Calculated properties

formula & space group & theory & volume [Å³/atom] \\
\hline
ordered Mg$_{0.25}$Zn$_{0.25}$Hg$_{0.5}$S$_{0.25}$Te$_{0.75}$ & Amm2 & PBEsol+D3 & 29.4 \\
La5NO2Se2S2 & C2/m & r²SCAN & 22.9 \\